Simulation summary

Pca2₁ ZrO2 with Lu on 3.12% and Nb on 3.12% of the cation sites, zero stress, one Zr30LuNbO64 SQS supercell, coherent switching path through the t-phase by DFT (r2SCAN) (remark: the same calculation in r2SCAN+rVV10 missed its lab check; real films switch at far lower fields) => intrinsic coercive field from the path's steepest slope (forward) 9.9 MV/cm, intrinsic coercive field from the path's steepest slope (backward) 9.7 MV/cm
one Ni atom on free-standing monolayer 1H-WSe2 with one Se vacancy in the upper face by HSE06+rVV10 on r²SCAN+rVV10 geometries (remark: the same calculation in r2SCAN+rVV10 missed its lab check; the path crosses beside the opening) => energy relative to the free atom (at the transition state for passing through) -0.54 eV, energy relative to an adatom on the pristine sheet (at the transition state for passing through) 1.24 eV
organosilicate glass (SiCOH) with one methyl group to each Si (modelled as Si22C22O33H66), reaction Si-O + H2O → Si-OH + H-O of one molecule with one Si-O bond, at one 1.63 Å bond picked as typical, with the attacked Si bonded to 3 O and 1 C, and the leaving O to 2 Si at an angle of 148° to the bond, at the transition state by r²SCAN+rVV10 (remark: the glass is a bond-switching model) => distance from the attacked Si to the leaving O 1.93 Å, distance from the attacked Si to the molecule's O 1.84 Å, distance from the molecule's O to the transferred H 1.43 Å, distance from the leaving O to the transferred H 1.06 Å
gaseous RuClBr3, name: tribromochlororuthenium by B2GP-PLYP-D3(BJ)//ωB97X-D3(BJ) => electronic energy of the triplet relative to the singlet 0.37 eV, electronic energy of the quintet relative to the singlet 0.37 eV
methylated amorphous SiO2 with 2.8 Si-CH3/nm² and 1.4 OH/nm² (model of SiOCH), reaction O-[C3H9Si]* + Ru(acac)2(CO)2 → O-Ru(acac)(CO)2* + [C3H9Si]acac (Ru(acac)2(CO)2 = bis(acetylacetonato)dicarbonylruthenium) at a full inhibitor layer of (dimethylamino)trimethylsilane (bound by SiMe3(NMe2) + H* → SiC3H9* + C2H7N; 0.7 per nm²), cell footprint 1.45 nm² by r²SCAN+rVV10 (remark: one patch of a glass that a learned potential made; the slab may have a lower form) => Bader charge of the reacting Si atom at the transition state 2.98 e, Bader charge of the reacting Ru atom at the transition state 1.42 e
O adatom on Ru(0001) by r²SCAN+rVV10 => distance to the nearest Ru atom (at its lowest site) 1.98 Å, height above the clean surface's outermost atom (at its lowest site) 1.16 Å, Bader charge (at its lowest site) -0.91 e, magnitude of its Hirshfeld spin moment (at its lowest site) 0.00 μB, energy in the hcp hollow less that in the fcc hollow -0.481 eV
gaseous Mo(OiPr)4 by PBE0-D3(BJ) (remark: a ground state's spin is unsure) => energy of the singlet relative to the triplet 16.5 kJ/mol
3C-SiC [F-43m], B on C's site next to B on Si's site, in its lowest form at each charge by DFT (r2SCAN) (remark: one charge would lose its carrier to a band; not checked against measurements) => transition level above valence band (+1/0) -0.11 eV, pressure coefficient of the transition level's height above the valence band (+1/0) 3 meV/GPa, pressure coefficient of the transition level's depth below the conduction band (+1/0) -6 meV/GPa
amorphous Ga2O3, Ga atom (bonded to 6 O; 3.98 Å from the defect) at an O vacancy (charge +2; the missing O was bonded to 3 Ga; nearest metals Ga at 2.4 Å, Ga at 2.5 Å, Ga at 2.6 Å, Ga at 3.5 Å and Ga at 3.5 Å) by HSE06 on r²SCAN geometries (remark: such values missed their lab check; a learned potential made the glass; includes a lasting rearrangement of the glass) => quadrupole coupling C_Q of ⁷¹Ga -20.8 MHz
HZO [P21, no. 4], H(O), ordered alloy, lattice site 2a, coordination shell Zr ×2, Hf ×1, O ×1 at avg. 2.21 Å, μi = μi(pure element) by hybrid DFT (HSE06) (remark: not checked against measurements) => formation energy with Fermi level in mid gap 3.78 eV, most stable charge with Fermi level in mid gap 1 e, formation energy with Fermi level at valence band top (charge +1) 0.90 eV, formation energy with Fermi level at valence band top (charge -1) 10.85 eV
an isolated pair of neutral S and Cl atoms, lowest electronic state found, relative to the separate atoms by scalar-relativistic ωB97M-V (remark: not checked against measurements) => interaction energy (1.6 Å apart) -0.149 eV, interaction energy (1.8 Å apart) -2.621 eV
silicon (110) surface, fully hydrogen-terminated with one H per top Si atom, after adsorbing 3.2 H per nm², removal of one surface atom as SiH3(g), simulation cell with a 1.25 nm² cross-section parallel to the surface by RPBE//r²SCAN+rVV10 (remark: not checked against measurements; a rebuilt layer, which a real surface needn't reach; an upper bound) => removal energy (at the easiest site found, with any ligands taken from the surface) 2.54 eV
V_Si near the HfO2/Si(001) interface, in Si, 3.1 Å from interface 1 (upper Si(001) face in contact with HfO2), site coordinated by 4 Si by DFT (r2SCAN) (remark: one site in one model; includes a wider rearrangement of the stack; the same calculation in HSE06 missed its lab check) => effective correlation energy U (charge -1) -0.04 eV
magnesium oxide [Fm-3m, no. 225], Ni(Mg), 1E20 defects/cc, defect charge +2, free-carrier scattering off by PBEsol (partly with r²SCAN force constants) + T-matrix and Boltzmann transport (remark: the same calculation in r2SCAN missed its lab check on dopants that give free carriers) => lattice thermal conductivity at 300 K (with only the defect's mass change) 46.8 W/(m K)
amorphous In-Ga-Zn oxide (In:Ga:Zn = 3:2:1), O atom (bonded to 2 In and 2 Zn; to 3 In and 2 Zn without the defect; 3.13 Å from the defect) at interstitial H (charge -1; as a hydroxyl; nearest metals Ga at 2.3 Å, Zn at 2.5 Å, Ga at 2.6 Å, In at 2.8 Å and In at 2.8 Å) by DFT (r2SCAN) (remark: not checked against measurements; a learned potential made the glass; metals trap two of the electrons, and in HSE06 such forms are almost never as stable as charge +1; includes a lasting rearrangement of the glass; without the cell's charged background, about 0.2 eV higher per unit of positive charge; with the core hole its sign may differ) => initial-state O 1s binding-energy shift (relative to its element's mean in the defect-free film) -0.38 eV, initial-state O 1s binding-energy shift (relative to the same atom without the defect) -0.64 eV
gaseous Pt(CO)3(NH3)⁻, doublet, in loosely held pieces, anion of: amminetricarbonylplatinum by ωB97X-D3(BJ) => shortest Pt-C distance 1.907 Å, Pt-N distance 3.805 Å
electron-impact polar dissociation of WBr gas to Br⁻ + W⁺ by r²SCAN-D4//ωB97X-D3(BJ) (remark: not checked against measurements; includes a large, rough spin-orbit shift) => thermochemical threshold energy at 0 K 8.23 eV
hydrogenated amorphous silicon carbon nitride (SiCN:H) with 39 at.% H (model composition Si36N22C28H54), one CH4 molecule by transition-state theory on r²SCAN on r²SCAN+rVV10 geometries (remark: not checked against measurements; the glass is a bond-switching model; uncertain by an order of magnitude or more; a real film may be far more permeable; in some cells one of the path's saddles is unconfirmed, so the barrier may be too low) => log10 of the permeability in mol/(m s Pa) (dilute gas, 25 °C, median over 5 cells) -33.3, log10 of the permeability in mol/(m s Pa) (dilute gas, 200 °C, median over 5 cells) -26.6, log10 of the permeability in mol/(m s Pa) (dilute gas, 400 °C, median over 5 cells) -23.2
amorphous oxide of In and Zn in the atomic ratio 1:2, In atom (with a share of the trapped electrons; neighbours O at 2.12, 2.13, 2.22, 2.28 and 2.52 Å; nearest metal Zn at 2.67 Å; 1.97 Å from the defect) at an O vacancy (charge 0; the missing O was bonded to 2 In and 2 Zn; nearest metals In at 2.0 Å, Zn at 2.0 Å, Zn at 2.1 Å, In at 2.4 Å and Zn at 3.4 Å) by HSE06 on r²SCAN geometries (remark: such values missed their lab check, which had only other elements; a learned potential made the glass; it may ionize in a larger cell) => quadrupole coupling C_Q of ¹¹⁵In 204 MHz, field-gradient asymmetry η 0.30
Ir(EtCp)(cod) adsorbed on Ir(111) precovered with 1.2 (EtCp) per nm², 1.61 nm² cell, cod: 1,5-cyclooctadiene by optB88-vdW//rev-vdW-DF2 (remark: the same calculation in rev-vdW-DF2 missed its lab check on clean surfaces; it binds differently on the clean surface) => change in adsorption energy from the clean surface (positive if weaker) -0.18 eV
beta-silicon nitride, Ir(Si), total magnetic moment 0 μB for q = +1 and 1 μB for q = 0 by DFT (r2SCAN) (remark: such energies were too low in their lab check) => vertical emission energy if radiative (electron capture at charge +1) 3.11 eV, vertical photoionization energy (electron release from charge 0) 4.49 eV, vertical emission energy if radiative (hole capture at charge 0) 0.50 eV, vertical photoionization energy (hole release from charge +1) 1.88 eV
Cr adatom on free-standing DV-graphene with 4 rim C atoms exchanged for O, at its adsorption site by r²SCAN+rVV10 (remark: this method missed its lab check) => distance from the sheet's mid-plane 1.18 Å
Si–Si bond cleavage in the SiGe cluster model SiH(GeH3)(SiH3)-SiH3 by F⁻ in aqueous solution, 1 M etchant, 3 more waters treated explicitly, associative channel by r²SCAN-D4/SMD//B3LYP-D4 (remark: this method missed its lab check; the change with temperature is unreliable) => log10 of the Eyring rate per bond in s⁻¹ (80 °C, 1 mol/L of etchant) -5.2
gas-phase dissociative ionization e⁻ + BMe2(NMe2) → BMe(NMe2) + CH3⁺ + 2 e⁻ by ωB97M-V//ωB97X-D3(BJ) (remark: not checked against measurements) => thermochemical threshold energy at 0 K 14.15 eV
gas-phase reaction B(SiH3)3 → B(SiH3)2 + SiH3 by CCSD(T)//PBE0-D3(BJ) (remark: not checked against measurements) => bond dissociation enthalpy at 298 K 337.2 kJ/mol
SiCl3F(ads) → SiCl2F(ads) + Cl(ads) on Si-terminated Mo3Si(110) by RPBE//rev-vdW-DF2 (remark: DFT didn't follow the whole path; the reactant is unbound in this method, so this means little) => activation barrier from the adsorbed reactant 0.57 eV
*NH3 + *Br → *NH2 + *HBr on the mixed Al/Sc-terminated Al3Sc(111) surface by harmonic transition-state theory on optB88-vdW//rev-vdW-DF2 (remark: the same calculation in rev-vdW-DF2 missed its lab check on barriers) => log10 of the forward rate constant in s⁻¹ (200 °C, per site at unit coverages) -3.7, log10 of the forward rate constant in s⁻¹ (300 °C, per site at unit coverages) -1.0, log10 of the forward rate constant in s⁻¹ (400 °C, per site at unit coverages) 0.9, log10 of the backward rate constant in s⁻¹ (300 °C, per site at unit coverages) 10.7
H-covered Ge(111), reaction SiH3(g) + H* → SiH4(g) (abstraction by a radical) at a surface Ge atom, cell cross-section 1.25 nm² parallel to the surface by rev-vdW-DF2//r²SCAN+rVV10 (remark: not checked against measurements; its electronic state is in doubt) => reaction energy (from the separated reactants to the adsorbed products, before desorption) -1.10 eV, desorption energy of the gaseous product 0.15 eV
gas-phase electron-impact dissociative ionization SbH2(SiH3) + e⁻ → H⁺ + SbH(SiH3) + 2e⁻ by ωB97M-V//ωB97X-D3(BJ) (remark: not checked against measurements) => thermochemical threshold energy at 0 K 16.21 eV
rhodium aluminide [Pm-3m, no. 221], freestanding NW (wire axis ∥ [111], D = 0.44 nm), longitudinal transport at 300 K, one 6-atom Al3Rh3 unit per period by PBEsol on rescaled r²SCAN geometries (remark: not checked against measurements; its moments gain little, and may vanish with more k-points) => ballistic conductance 2.05 G₀, ballistic conductance per cross-sectional area 1.04 ×10¹⁵ S/m², ratio to the bulk's ballistic conductance per area 2.41, ratio to the bulk's conductivity (at the same constant relaxation time) 1.18, share of the ballistic conductance in the majority spin channel 49 %
HO2⁻-mediated Si–H bond oxidation of the Si model cluster SiH2(SiH3)–H in water, with 3 extra water molecules treated explicitly, 1 mol L⁻¹ etchant, oxidation via a multistep mechanism by DLPNO-CCSD(T)/CBS//B3LYP-D4 plus ωB97M-V/SMD solvation (remark: this method missed its lab check) => Gibbs energy barrier at 25 °C (largest rise from the reactants or any minimum reached first) 70.5 kJ/mol, log10 of the Eyring rate per bond in s⁻¹ (25 °C, 1 mol/L of etchant) 0.4
gas-phase reaction Mg(acac)2(NH3) → Mg(acac)2 + NH3, acac: acetylacetonato by CCSD(T)//PBE0-D3(BJ) (remark: not checked against measurements) => bond dissociation enthalpy at 298 K 50.6 kJ/mol